First-principles data

When Cu$_2$(CH$_4$N$_2$S)(CN)$_2$ [P2$_1$] is calculated with DFT (r2SCAN) (remark: without LO-TO splitting), the highest zone-center phonon is 3615 cm⁻¹.